DFT results

We ran r²SCAN+rVV10 on the tetragonal BiCuOTe(100) surface (#129) (4.0 Å film) (remark: doubtful: it includes the strain energy of another functional's geometry) and found that its surface energy is 0.52 J/m2.

We ran PET-OMAD-S (machine-learned potential) on the tetragonal NbTi₂N₃(001) surface (#139) (19.4 Å film) and found that its surface energy is 1.32 J/m2.

We ran PET-MAD-S 1.6 (machine-learned potential) on the (11-20) surface of HfSiC2 (P63mc) (8.3 Å film) and found that its surface energy is 1.48 J/m2.

When the monoclinic Al₄AsSb₃(010) surface (#8) (4.3 Å film) is calculated with GGA-PBEsol, the surface energy is 0.55 J/m2.